Q: What does HISS give for Ti2Ni3CuAl2 (space group P3m1)?
A: The DOS near EF (about ±0.4 eV) is 0.331 states/eV per atom.

Q: What does r2SCAN give for HfV2B6 (space group #162)?
A: The DOS near EF (about ±0.4 eV) is 0.391 states/eV per atom.

Q: What does HSE06 give for the neutral vanadium vacancy in HfV2P (space group #63) (24 atoms/cell)?
A: The DOS near EF (about ±0.4 eV) is 0.457 states/eV per atom.

Task: estimate the r2SCAN result for Ti4AuGa3 (space group P4/mmm).
Answer: DOS near EF (about ±0.4 eV) 0.725 states/eV per atom

Task: estimate the MS0 result for As at the N position in MgZr3N (space group #47) (substituted fraction x = 1/6).
Answer: DOS near EF (about ±0.4 eV) 0.667 states/eV per atom

Task: estimate the HSE06 result for Hf at the Ti position (site 1 of 3) in Ti5Rh3 (space group #123) (substituted fraction x = 1/20).
Answer: DOS near EF (about ±0.4 eV) 0.485 states/eV per atom

Q: What does MS2 give for CaIrO3 (space group #63)?
A: The DOS near EF (about ±0.4 eV) is 0.355 states/eV per atom, the spin polarization around the Fermi energy is -32.08 % and the largest atomic spin magnetic moment is 0.605 μ_B.

Q: What does PBEsol give for Ag at the Tl position (site 2 of 2) in AuTlSb (space group #33) (substituted fraction x = 1/8)?
A: The DOS near EF (about ±0.4 eV) is 0.335 states/eV per atom.

Q: What does MVS give for ZrCoSi (space group #62)?
A: The DOS near EF (about ±0.4 eV) is 0.686 states/eV per atom.

Task: estimate the PBEsol result for Sn substituting for Si in Sr3Al2Si2 (space group Immm) (10% Sn).
Answer: DOS near EF (about ±0.4 eV) 0.365 states/eV per atom

Q: What does PBEsol give for Ti5Sb3 (space group #140)?
A: The DOS near EF (about ±0.4 eV) is 1.000 states/eV per atom.

Task: estimate the r2SCAN result for the neutral Pd vacancy (6-fold site) in LaPd4B (space group #191) (36 atoms/cell).
Answer: DOS near EF (about ±0.4 eV) 0.385 states/eV per atom